| Formula | System | Method | Remark | Result |
|---|---|---|---|---|
| amorphous Ta$_{2}$O$_{5}$ with 4.7 OH/nm² | reaction O-H* + MoO2Cl2 → O-MoO2Cl* + HCl at a full inhibitor layer of trimethoxy(propyl)silane (bound by Si(nPr)(OMe)3 + H* → SiC5H13O2* + CH4O; 1.6 per nm²), supercell area 1.27 nm², p$_{gas}$ = 10 Pa | transition-state theory on HSE06-D3(BJ)//r²SCAN+rVV10 | not checked against measurements; one patch of a glass that a learned potential made; the slab has a lower form; with estimated vibrations | lg(r$_{net}$ / s⁻¹) per site, competing pathways excluded, T = 250 °C 3.1; lg(r$_{net}$ / s⁻¹) per site, competing pathways excluded, T = 400 °C 2.3; lg(r$_{net}$ / s⁻¹) per site, competing pathways excluded, T = 550 °C 1.8 |
| β-Si$_{3}$N$_{4}$(0001) surface with OH and NH densities of 6.0 and 6.0 nm⁻², respectively | reaction O-H* + HfCl4 → O-HfCl3* + HCl at a full inhibitor layer of bis(dimethylamino)dimethylsilane (bound by SiMe2(NMe2)2 + H* → SiC4H12N* + C2H7N; 2.0 per nm²), less one molecule per cell,, supercell area 1.50 nm², p$_{gas}$ = 10 Pa | transition-state theory on rev-vdW-DF2//r²SCAN+rVV10 | not checked against measurements; from a constrained structure, not a true saddle; the slab has a lower form; with estimated vibrations | lg(r$_{net}$ / s⁻¹) per site, competing pathways excluded, T = 150 °C -3.8; lg(r$_{net}$ / s⁻¹) per site, competing pathways excluded, T = 250 °C -1.0; lg(r$_{net}$ / s⁻¹) per site, competing pathways excluded, T = 350 °C -0.9 |
| bare W(110) | reaction [CH3O3S]* + Mo(CO)6 → [CH3O3S]Mo(CO)5* + CO at a full inhibitor layer of methanesulfonic acid (bound by MeSO3H → CH3SO3* + ½ H2; 6.1 per nm²), less one molecule per cell,, 1.48 nm² cell, gas at 10 Pa | transition-state theory on rev-vdW-DF2//r²SCAN+rVV10 | not checked against measurements; with estimated vibrations | lg(r$_{net}$ / s⁻¹) per site, competing pathways excluded, T = 150 °C -15.3; lg(r$_{net}$ / s⁻¹) per site, competing pathways excluded, T = 250 °C -12.9; lg(r$_{net}$ / s⁻¹) per site, competing pathways excluded, T = 350 °C -11.2 |
| clean TiN(100) surface | reaction [C6H6N]* + Mo(NtBu)2(NMe2)2 → NMe2* + [C6H6N]Mo(NtBu)2(NMe2) (Mo(NtBu)2(NMe2)2 = bis(tert-butylimido)bis(dimethylamido)molybdenum) at a full inhibitor layer of aniline (bound by aniline → C6H6N* + ½ H2; 4.5 per nm²), supercell area 1.78 nm², p$_{gas}$ = 10 Pa | transition-state theory on r²SCAN+rVV10 | not checked against measurements; from a constrained structure, not a true saddle; its electronic state is in doubt; the final products' energy is unknown; with estimated vibrations | lg(r$_{net}$ / s⁻¹) per site, competing pathways excluded, T = 150 °C -67.9; lg(r$_{net}$ / s⁻¹) per site, competing pathways excluded, T = 250 °C -56.4; lg(r$_{net}$ / s⁻¹) per site, competing pathways excluded, T = 350 °C -48.5 |
| OH-covered wurtzite CoO(0001) (5.7 bridging OH/nm²) as a model for the native oxide on Co | reaction [C5H7O2]* + Ru(tmm)(CO)3 → [C5H7O2]Ru(tmm)(CO)2* + CO (Ru(tmm)(CO)3 = tricarbonyl(trimethylenemethane)ruthenium) at a full inhibitor layer of acetylacetone (enol) (bound by Hacac + OH* → C5H7O2* + H2O; 2.8 per nm²), less one molecule per cell,, supercell area 1.40 nm², p$_{gas}$ = 10 Pa | transition-state theory on HSE06-D3(BJ)//r²SCAN+rVV10 | not checked against measurements; a higher saddle may lie on the way; other bonds change too; with estimated vibrations | lg(r$_{net}$ / s⁻¹) per site, competing pathways excluded, T = 150 °C -25.7; lg(r$_{net}$ / s⁻¹) per site, competing pathways excluded, T = 250 °C -21.0; lg(r$_{net}$ / s⁻¹) per site, competing pathways excluded, T = 350 °C -17.8 |
| amorphous Al2O3 with 7.2 OH per nm² | reaction O-H* + MoCp2H2 → O-MoH2(C5H5)* + CpH (MoCp2H2 = bis(cyclopentadienyl)dihydridomolybdenum) at a full inhibitor layer of bis(dimethylamino)dimethylsilane (bound by SiMe2(NMe2)2 + H* → SiC4H12N* + C2H7N; 1.8 per nm²), 1.11 nm² cell, gas at 10 Pa | transition-state theory on r²SCAN+rVV10 | not checked against measurements; one patch of a glass that a learned potential made; the slab has a lower form; with estimated vibrations | lg(r$_{net}$ / s⁻¹) per site, competing pathways excluded, T = 150 °C -23.9; lg(r$_{net}$ / s⁻¹) per site, competing pathways excluded, T = 250 °C -19.5; lg(r$_{net}$ / s⁻¹) per site, competing pathways excluded, T = 350 °C -16.5 |
| amorphous SiO2 with 4.1 OH per nm² | reaction O-H* + RuCpEt(CO)2 → O-RuEt(CO)2* + CpH (RuCpEt(CO)2 = dicarbonyl(cyclopentadienyl)(ethyl)ruthenium) at a full inhibitor layer of (dimethylamino)trimethylsilane (bound by SiMe3(NMe2) + H* → SiC3H9* + C2H7N; 2.8 per nm²), 1.45 nm² cell, gas at 10 Pa | transition-state theory on rev-vdW-DF2//r²SCAN+rVV10 | not checked against measurements; a higher saddle may lie on the way; an unconfirmed saddle; one patch of a glass that a learned potential made; the separated products may be too high; the slab has a lower form; with estimated vibrations | lg(r$_{net}$ / s⁻¹) per site, competing pathways excluded, T = 150 °C -36.2; lg(r$_{net}$ / s⁻¹) per site, competing pathways excluded, T = 250 °C -29.7; lg(r$_{net}$ / s⁻¹) per site, competing pathways excluded, T = 350 °C -25.2 |
| amorphous HfO$_{2}$ with 6.7 OH/nm² | reaction O-H* + HfI4 → O-HfI3* + HI at a full inhibitor layer of aniline (bound by aniline + OH* → C6H6N* + H2O; 4.2 per nm²), less one molecule per cell,, supercell area 1.19 nm², p$_{gas}$ = 10 Pa | transition-state theory on r²SCAN+rVV10 | not checked against measurements; one patch of a glass that a learned potential made; with estimated vibrations | lg(r$_{net}$ / s⁻¹) per site, competing pathways excluded, T = 150 °C -5.1; lg(r$_{net}$ / s⁻¹) per site, competing pathways excluded, T = 250 °C -4.5; lg(r$_{net}$ / s⁻¹) per site, competing pathways excluded, T = 350 °C -4.1 |
| Mo(110) (clean surface) | reaction Ru(tmm)(CO)3 → Ru(tmm)(CO)2* + CO* (Ru(tmm)(CO)3 = tricarbonyl(trimethylenemethane)ruthenium), supercell area 1.12 nm², p$_{gas}$ = 10 Pa | transition-state theory on optB88-vdW//r²SCAN+rVV10 | r2SCAN+rVV10 missed its lab check on sticking probabilities; a lower path may exist; the adsorbed molecule has a nearly broken bond; the product can fall back, so it assumes a further step that takes 1 s | lg(r$_{net}$ / s⁻¹) per site, competing pathways excluded, T = 150 °C 2.1; lg(r$_{net}$ / s⁻¹) per site, competing pathways excluded, T = 250 °C 1.8; lg(r$_{net}$ / s⁻¹) per site, competing pathways excluded, T = 350 °C 1.7; lg(r$_{net}$ / s⁻¹) per site, competing pathways excluded, T = 450 °C 1.6 |
| amorphous Si$_{2}$N$_{2}$O (1.7 NH$_{2}$/nm², 3.4 OH/nm², 3.4 NH/nm²) | reaction O-[C3H9Si]* + HfCl4 → O-HfCl3* + [C3H9Si]Cl at a full inhibitor layer of (dimethylamino)trimethylsilane (bound by SiMe3(NMe2) + H* → SiC3H9* + C2H7N; 2.5 per nm²), supercell area 1.18 nm², p$_{gas}$ = 10 Pa | transition-state theory on optB88-vdW//r²SCAN+rVV10 | not checked against measurements; its edge-sharing tetrahedra may be unusually reactive; one patch of a glass that a learned potential made; the slab has a lower form; with estimated vibrations | lg(r$_{net}$ / s⁻¹) per site, competing pathways excluded, T = 150 °C -18.5; lg(r$_{net}$ / s⁻¹) per site, competing pathways excluded, T = 250 °C -15.3; lg(r$_{net}$ / s⁻¹) per site, competing pathways excluded, T = 350 °C -13.1 |
| hydroxylated m-ZrO$_{2}$($\bar{1}$11) with 4.5 × 10¹⁴ bridging OH/cm² | reaction O-H* + HfCl4 → O-HfCl3* + HCl at a full inhibitor layer of aniline (bound by aniline + OH* → C6H6N* + H2O; 2.3 per nm²), less one molecule per cell,, supercell area 1.33 nm², p$_{gas}$ = 10 Pa | transition-state theory on HSE06-D3(BJ)//r²SCAN+rVV10 | not checked against measurements; from a constrained structure, not a true saddle; the separated products may be too high; the true top may be higher; with estimated vibrations | lg(r$_{net}$ / s⁻¹) per site, competing pathways excluded, T = 150 °C 1.3; lg(r$_{net}$ / s⁻¹) per site, competing pathways excluded, T = 250 °C 3.4; lg(r$_{net}$ / s⁻¹) per site, competing pathways excluded, T = 350 °C 4.0 |
| Ru(0001) (clean surface) | reaction [C4H10O3P]H* + Hf(MeCp)2Me(OMe) → [C4H10O3P]Hf(MeCp)2(OMe)* + CH4 (Hf(MeCp)2Me(OMe) = methoxo(methyl)bis(methylcyclopentadienyl)hafnium) at a full inhibitor layer of butylphosphonic acid (bound by BuPO3H2 → PC4H10O3* + ½ H2; 5.7 per nm²), supercell area 1.57 nm², p$_{gas}$ = 10 Pa | transition-state theory on rev-vdW-DF2//r²SCAN+rVV10 | not checked against measurements; from a constrained structure, not a true saddle; its electronic state is in doubt; the final products' energy is unknown; the reference layer relaxed to a lower form; with estimated vibrations | lg(r$_{net}$ / s⁻¹) per site, competing pathways excluded, T = 150 °C -77.9; lg(r$_{net}$ / s⁻¹) per site, competing pathways excluded, T = 250 °C -63.8; lg(r$_{net}$ / s⁻¹) per site, competing pathways excluded, T = 350 °C -54.3 |
| bare Cu(111) | reaction CoCp2 → C10H9Co* + H* (by C-H scission; CoCp2 = bis(cyclopentadienyl)cobalt) at a full inhibitor layer of butanethiol (bound by BuSH → C4H9S* + ½ H2; 6.1 per nm²), less one molecule per cell,, 1.48 nm² cell, gas at 10 Pa | transition-state theory on r²SCAN+rVV10 | not checked against measurements; assumes that the H is carried off; with estimated vibrations | lg(r$_{net}$ / s⁻¹) per site, competing pathways excluded, T = 150 °C -19.3; lg(r$_{net}$ / s⁻¹) per site, competing pathways excluded, T = 250 °C -15.8; lg(r$_{net}$ / s⁻¹) per site, competing pathways excluded, T = 350 °C -13.5 |
| amorphous WO$_{3}$ slab with a surface OH density of 4.1 per nm², modeling the native oxide on tungsten | reaction O-H* + MoO2Cl2 → O-MoO2Cl* + HCl at a full inhibitor layer of ethanol (bound by EtOH + OH* → C2H5O* + H2O; 3.4 per nm²), supercell area 1.46 nm², p$_{gas}$ = 10 Pa | transition-state theory on optB88-vdW//r²SCAN+rVV10 | not checked against measurements; one patch of a glass that a learned potential made; with estimated vibrations | lg(r$_{net}$ / s⁻¹) per site, competing pathways excluded, T = 250 °C -2.2; lg(r$_{net}$ / s⁻¹) per site, competing pathways excluded, T = 400 °C -1.7; lg(r$_{net}$ / s⁻¹) per site, competing pathways excluded, T = 550 °C -1.4 |
| bare Rh(111) | reaction aniline → C6H6N* + H* (by C-H scission), 0.99 nm² cell, gas at 10 Pa | transition-state theory on optB88-vdW//r²SCAN+rVV10 | r2SCAN+rVV10 missed its lab check on sticking probabilities; assumes that the H is carried off; its electronic state is in doubt; r2SCAN+rVV10's magnetism here may be an artefact; with estimated vibrations | lg(r$_{net}$ / s⁻¹) per site, competing pathways excluded, T = 150 °C 0.0; lg(r$_{net}$ / s⁻¹) per site, competing pathways excluded, T = 250 °C 2.6; lg(r$_{net}$ / s⁻¹) per site, competing pathways excluded, T = 350 °C 4.1; lg(r$_{net}$ / s⁻¹) per site, competing pathways excluded, T = 450 °C 4.3 |
| Cu$_{2}$O(100) with 5.6 bridging OH per 100 Å² (model for the native oxide on copper) | reaction Ru(EtCp)2 → C14H17Ru* + H* (by C-H scission, and then H2O leaves to the gas; Ru(EtCp)2 = bis(ethylcyclopentadienyl)ruthenium) at a full inhibitor layer of bis(dimethylamino)dimethylsilane (bound by SiMe2(NMe2)2 + H* → SiC4H12N* + C2H7N; 1.4 per nm²), less one molecule per cell,, supercell area 1.43 nm², p$_{gas}$ = 10 Pa | transition-state theory on r²SCAN+rVV10 | not checked against measurements; with estimated vibrations | lg(r$_{net}$ / s⁻¹) per site, competing pathways excluded, T = 150 °C -3.8; lg(r$_{net}$ / s⁻¹) per site, competing pathways excluded, T = 250 °C -3.0; lg(r$_{net}$ / s⁻¹) per site, competing pathways excluded, T = 350 °C -2.6 |